[r²SCAN-D4//ωB97X-D3(BJ)] the gas-phase oxidative addition Ni(CO)3 + CH3OH → NiH(CH3O)(CO)3 (remark: the same calculation in ωB97M-V missed its lab check on transition metals' reaction enthalpies; the path may end in a higher isomer of the product): enthalpy change of the reaction at 298 K = 111.4 kJ/mol
[r²SCAN-D4//ωB97X-D3(BJ)] gas-phase reaction MoOCl4 + C6H5OH → Mo(OC6H5)(OH)Cl4, second reactant: a molecular model of a phenolic hydroxyl; surface modeled: an oxidised carbon mask, or a resist (remark: not checked against measurements): enthalpy change of the reaction at 298 K = 4.9 kJ/mol
[CCSD(T)//ωB97X-D3(BJ)] the gas-phase protolysis MoO2I2 + N2H4 → MoO2(NH2NH)I + HI (remark: the same calculation in ωB97M-V missed its lab check on transition metals' reaction enthalpies): enthalpy change of the reaction at 298 K = 20.3 kJ/mol
[CCSD(T)//PBE0-D3(BJ)] gas-phase reaction SiF2(CH3)2 → C2H6 + SiF2 (remark: not checked against measurements): reaction enthalpy Δ_rH at T = 298 K = 209.8 kJ/mol
[ωB97M-V//ωB97X-D3(BJ)] gas-phase oxidative addition of SiH4 to MoCl4 to form MoH(SiH3)Cl4 (remark: this method missed its lab check on transition metals' reaction enthalpies; a species has a lower, rearranged form): enthalpy change of the reaction at 298 K = 133.4 kJ/mol, reaction Gibbs energy Δ_rG at 100 °C and 1 bar = 185.4 kJ/mol, reaction Gibbs energy Δ_rG at 200 °C and 1 bar = 199.1 kJ/mol, reaction Gibbs energy Δ_rG at 300 °C and 1 bar = 212.6 kJ/mol, reaction Gibbs energy Δ_rG at 400 °C and 1 bar = 225.9 kJ/mol
[ωB97M-V//ωB97X-D3(BJ)] Ga(CH3CH)(C2H5)2 + H2O abstraction channel of the gas-phase Ga(C2H5)3 + OH reaction: enthalpy change of the reaction at 298 K = -98.5 kJ/mol, reaction Gibbs energy Δ_rG at 100 °C and 1 bar = -104.6 kJ/mol, reaction Gibbs energy Δ_rG at 200 °C and 1 bar = -106.3 kJ/mol, reaction Gibbs energy Δ_rG at 300 °C and 1 bar = -108.1 kJ/mol, reaction Gibbs energy Δ_rG at 400 °C and 1 bar = -109.9 kJ/mol
[CCSD(T)//PBE0-D3(BJ)] gas-phase reaction Pb(OiPr)2 → Pb(OH)(OiPr) + propene (remark: not checked against measurements): reaction enthalpy ΔH_r at T = 298 K = 57.9 kJ/mol
[PBE0-D3(BJ)//ωB97X-D3(BJ)] gas-phase ligand-exchange reaction CuI + Zn(C2H5)2 → Cu(C2H5) + Zn(C2H5)I (remark: not checked against measurements): enthalpy change of the reaction at 298 K = 1.9 kJ/mol
[PBE0-D3(BJ)] gas-phase reaction Mo(OtBu)4 → Mo(OH)(OtBu)3 + Me2C=CH2 (remark: not checked against measurements; a ground state's spin is unsure): reaction enthalpy ΔH_r at T = 298 K = 64.6 kJ/mol, reaction entropy at 298 K and 1 bar = 207 J/(mol K)
[r²SCAN-D4//PBE0-D3(BJ)] gas-phase reaction NbH3Cp2 → NbH2Cp2 + H (remark: not checked against measurements): reaction enthalpy Δ_rH at T = 298 K = 251.2 kJ/mol
[CCSD(T)//PBE0-D3(BJ)] the gas-phase reaction CH3 → CH2 + H: reaction enthalpy Δ_rH at T = 298 K = 460.4 kJ/mol
[PBE0-D3(BJ)//ωB97X-D3(BJ)] gas-phase ligand-exchange reaction HfI4 + Al(CH3)2Cl → HfClI3 + Al(CH3)2I (remark: not checked against measurements): enthalpy change of the reaction at 298 K = -2.9 kJ/mol
[r²SCAN-D4//ωB97X-D3(BJ)] gas-phase ligand-exchange reaction TaBr5 + Al(CH3)2Cl → TaBr4Cl + Al(CH3)2Br (remark: not checked against measurements): enthalpy change of the reaction at 298 K = -2.7 kJ/mol
[rev-vdW-DF2//PBE0-D3(BJ)] gas-phase reaction (CH3)3CNH2 → CH3C(CH2)CH3 + NH3 (remark: not checked against measurements): reaction enthalpy Δ_rH at T = 298 K = 56.5 kJ/mol
[r²SCAN-D4//PBE0-D3(BJ)] gas-phase reaction SiI4 + H2O → SiI3(OH) + HI: reaction enthalpy ΔH_r at T = 298 K = -26.8 kJ/mol
[rev-vdW-DF2//PBE0-D3(BJ)] gas-phase reaction CH2CHCHCHCCH → CH2CHCHCCCH + H (remark: not checked against measurements): reaction enthalpy Δ_rH at T = 298 K = 400.2 kJ/mol